Computed values

crystal; symmetry; method; result
ScGaO3; C2/c; DFT (r2SCAN); "gap slope with pressure 34.5 meV/GPa; theoretical gap slope with log volume -5.73 eV; theoretical least direct gap slope with log volume -5.57 eV; hydrostatic bulk modulus 166 GPa"
Sr4Sn3O10; No. 139; DFT (r2SCAN); "elastic constant (C11) 283 GPa; elastic constant (C12) 70.7 GPa; elastic constant (C13) 84.7 GPa; elastic constant (C33) 277 GPa; elastic constant (C44) 78.3 GPa; elastic constant (C66) 80.3 GPa"
CaScIO6; P-31c; DFT (r2SCAN); "hole mass (in the ab plane) 5.4 m_e; hole mass (along c) 15 m_e"
Ag5In2Sn; No. 139; DFT (r2SCAN); "mean Bader basin volume (Ag) 19.3 Å³; mean Bader basin volume (In) 20.0 Å³; mean Bader basin volume (Sn) 21.7 Å³"
MnNi9Si2; No. 123; DFT (r2SCAN); "reflectance (450 nm) 60 %; reflectance (550 nm) 63 %; reflectance (633 nm) 66 %; reflectance (650 nm) 66 %"
NaSnClF2; No. 11; DFT (r2SCAN); formation energy -2.3 eV per atom
AgAuZn6; No. 148; DFT (r2SCAN); formation energy -0.1 eV per atom
SrMgNiH4; P213; DFT (r2SCAN); "field gradient Vzz (Sr) 6.99 ×10²¹ V/m²; field gradient's asymmetry (Sr) 0.00; quadrupole coupling size (Sr) 51.6 MHz; highest NQR line (Sr) 8.59 MHz; field gradient Vzz (Mg) 2.66 ×10²¹ V/m²; field gradient's asymmetry (Mg) 0.00"
Ca3Ru2Ge4; No. 12; DFT (r2SCAN); "nearest neighbours (Ru–Ge) 2.40 Å; nearest neighbours (Ca–Ge) 3.04 Å"
K3SbS3; P213; r2SCAN+rVV10; "mean Bader basin volume (K) 21.5 Å³; mean Bader basin volume (Sb) 30.2 Å³; mean Bader basin volume (S) 37.3 Å³"
KIn3S5; No. 12; r2SCAN shifted to the HSE06 gap; "theoretical onset above band gap 0.33 eV; onset of direct absorption at 10 per μm 3.19 eV; direct absorption at 589 nm 0.00 per μm; efficiency of an ideal solar cell 0.5 μm thick by direct absorption 7.1 %"
VMoTe4; No. 187; r2SCAN+rVV10; electron mass (in the ab plane) 0.94 m_e